- amorphous InGaZnO4 cooled from the melt at 270 K/ps, Zn atom (bonded to 4 O; 2.74 Å from the defect) at interstitial H (charge +1; as a hydroxyl; nearest metals Zn at 2.3 Å, Zn at 2.6 Å, In at 2.7 Å, Ga at 2.7 Å and Zn at 2.7 Å): r2SCAN meta-GGA (remark: not checked against measurements; a learned potential made the glass; without the cell's charged background, about 0.2 eV higher per unit of positive charge; with the core hole its sign may differ) initial-state ΔBE(Zn 1s) vs. the Zn mean in the defect-free film 0.38 eV, initial-state Zn 1s core-level binding energy shift relative to the same atom in the defect-free structure 0.32 eV
- CH3OH(a) → CH3O(a) + H(a) on the Mo(321) surface with a preadsorbed bromine density of 6.3 atoms/nm², surface cell area 1.11 nm²: optB88-vdW//rev-vdW-DF2 (remark: the same calculation in rev-vdW-DF2 missed its lab check on clean surfaces' barriers; any barrier to entering the layer is left out) transition-state energy referenced to the vapor-phase reactant -0.46 eV
- a regular Si-O bond near the interface of SiO2 on the polar faces of 4H-SiC (model 3), 0.2 Å into the amorphous SiO2 from interface 1, the Si face, (0001), of 4H-SiC against SiO2, total charge 0, reaction: Si-O + NH3 → Si-NH2 + H-O: RPBE (remark: one path at one site in one model; the bonds that change differ from those named; not checked against measurements) activation barrier in the forward direction 1.86 eV, reverse activation energy 1.12 eV, total-energy change from initial to final state 0.74 eV
- wurtzite gallium nitride [P6_3mc], O substituting for N neighboring the H interstitial (O_N–H_i), μ_tot(q = +1) = 1 μB, μ_tot(q = 0) = 0 μB, q = 0 in a metastable atomic configuration: HISS + one-dimensional multiphonon theory with HSE06 coupling (remark: one charge is never the lowest (negative U); the pair isn't bound at some charges; near or past the s-wave limit, so it only shows fast capture; such values missed their lab check badly, and real capture can be far faster) direct nonradiative multiphonon electron capture cross section at T = 300 K, initial charge state +1 1.3e-12 cm²
- (0001) face of bare cobalt, ordered monolayer of the phosphonic acid C10H6F17O3P (R-PO(OH)2 → RPO3H* + ½ H2, R = 1H,1H,2H,2H-perfluorodecyl), packing density 3.17 molecules/nm², 1 per supercell: r2SCAN+rVV10 on rev-vdW-DF2 geometries (remark: not checked against measurements; uncertain by about 0.2 μB) spin moment of the ferromagnetic slab after coating minus that before 0.5 μB per molecule
- BH3(a) → BH2(a) + H(a) on the Ru(0001) surface with a preadsorbed oxygen density of 11.8 atoms/nm², surface cell area 1.02 nm²: rev-vdW-DF2 (remark: not checked against measurements) reaction energy with each species adsorbed separately -0.06 eV
- amorphous indium zinc oxide with an atomic In:Zn ratio of 5:1, In atom (bonded to 5 O; 2.94 Å from the defect) at interstitial H (charge -1; as a hydroxyl; nearest metals Zn at 2.5 Å, In at 2.7 Å, In at 2.9 Å, In at 2.9 Å and In at 3.1 Å): LAK on r2SCAN geometries (remark: such values missed their lab check, which had only other elements; a learned potential made the glass; it may ionize in a larger cell; metals trap two of the electrons, and in HSE06 such forms are almost never as stable as charge +1; includes a lasting rearrangement of the glass) QCC C_Q for In-115 -213 MHz
- F on O's site in amorphous In-Ga oxide (In:Ga = 1:1), at an O site originally bonded to Ga at 1.88 Å, Ga at 1.90 Å, In at 2.18 Å: HISS (remark: a learned potential made the glass; not checked against measurements; one site in one model; one of its charges may have a lower form; a lower form exists; may include the glass's own relaxation; it settled at another place or with other bonds) (+/-) CTL below the CBM -0.79 eV
- reaction 6 HfN(s) + (CH3)2NNH2(g) → 2 Hf3N4(s) + 2 CH4(g): r2SCAN+rVV10//rev-vdW-DF2 (remark: not checked against measurements) reaction energy from total electronic energies -4.45 eV, reaction free energy at 200 °C with each gas at 1 bar -5.06 eV, reaction free energy at 300 °C with each gas at 1 bar -5.15 eV, reaction free energy at 400 °C with each gas at 1 bar -5.24 eV
- alpha-Al2O3 [R-3c], C on O's site next to Ca on Al's site, charge 0, spin 1/2, about C1 symmetry, nucleus: O with 4 Al at 1.85 to 1.96 Å, 2.58 Å from the atom with the most spin: HSE06 hybrid DFT (remark: this charge is never the stable one) smallest-magnitude principal value of the ¹⁷O hyperfine tensor -18.1 MHz, intermediate-magnitude principal value of the ¹⁷O hyperfine tensor -18.3 MHz, largest-magnitude principal value of the ¹⁷O hyperfine tensor -39.8 MHz, A_iso^core(¹⁷O) 5.44 MHz
- In-Ga-Zn oxide (amorphous, 1:4:1 metal atomic ratio), O atom (bonded to 3 Ga; 3.72 Å from the defect) at interstitial H (charge +1; as a hydroxyl; nearest metals Zn at 2.5 Å, Ga at 2.5 Å, Ga at 2.6 Å, Zn at 2.6 Å and Ga at 2.7 Å): HSE06 on r2SCAN geometries (remark: such values missed their lab check; a learned potential made the glass) ¹⁷O quadrupolar coupling constant C_Q 5.45 MHz
- bare RuO2(110) facet, reaction NH3 → NH2* + H* (dissociative adsorption), 1.18 nm² surface cell: r2SCAN+rVV10 (remark: r2SCAN+rVV10's magnetism here may be an artefact) transition-state interatomic distance of the H–N bond broken in the reaction 1.45 Å, lower-bound estimate of the transition structure's imaginary frequency 537 1/cm
- amorphous indium zinc oxide with an atomic In:Zn ratio of 1:1, Zn atom (bonded to 5 O; to 4 O without the defect; 3.02 Å from the defect) at an O vacancy (charge +2; the missing O was bonded to 2 In and 2 Zn; nearest metals In at 2.2 Å, Zn at 2.3 Å, Zn at 2.5 Å, In at 2.7 Å and Zn at 2.9 Å): HSE06 on r2SCAN geometries (remark: such values missed their lab check; a learned potential made the glass; includes a lasting rearrangement of the glass) ⁶⁷Zn quadrupole coupling constant (C_Q) -20.7 MHz
- h-BN [P63/mmc], N on B's site next to O on N's site, at the measured lattice, charge 0, spin 1/2, about Cs symmetry, nucleus: B with 3 N at 1.46 to 1.48 Å, 2.49 Å from the atom with the most spin, mean of 2 alike: HSE06 hybrid DFT boron-11 quadrupole coupling constant (QCC) 3.45 MHz, EFG asymmetry parameter η 0.09, net unpaired spin inside the atomic Voronoi polyhedron 0.038 electrons, PAW-sphere s spin population of the atom 0.003 electrons, p contribution to the site's PAW-sphere spin magnetisation 0.020 electrons
- reaction HCOOH* → HCO* + OH* on Ir(211) precovered with 1.6 (MeCp) per nm², surface cell area 1.82 nm²: rev-vdW-DF2 (remark: this method missed its lab check on clean surfaces' barriers; any barrier to entering the layer is left out) transition-state energy referenced to the vapor-phase reactant -0.63 eV
- amorphous Ga-Zn oxide (Ga:Zn = 2:1), O atom (bonded to 1 Ga and 3 Zn; 3.31 Å from the defect) at interstitial H (charge -1; as a hydroxyl; nearest metals Ga at 2.5 Å, Ga at 2.5 Å, Ga at 2.6 Å, Ga at 3.0 Å and Ga at 3.1 Å): r2SCAN meta-GGA (remark: such values missed their lab check; a learned potential made the glass; metals trap two of the electrons; includes a lasting rearrangement of the glass) ¹⁷O quadrupolar coupling constant C_Q 2.92 MHz, EFG asymmetry parameter η 0.86